First-principles data

According to r²SCAN on HSE06 geometries, an Ir substitutional on Ga in wurtzite GaN (charge +1, spin 1/2, about Cs symmetry, nucleus: Ga with 4 N at 1.93 to 1.99 Å, 3.19 Å from the atom with the most spin, mean of 2 alike) (remark: the isotropic part lacks core polarization; in a test radical the isotropic part was over 25% off the all-electron value) has an isotropic hf interaction constant a of ⁶⁹Ga of -15.6 MHz and an axial hyperfine coupling constant b of ⁶⁹Ga (with A∥ = a + 2b) of 1.06 MHz.